{"formula": "orthorhombic KFeO2", "sg": "#61", "xc": "PBE", "calculated band gap [eV]": 1.71}
{"formula": "spinel Si3N4", "xc": "revPBE", "calculated band gap [eV]": 3.35, "experiment": "band gap 5.05 eV (γ, spinel)"}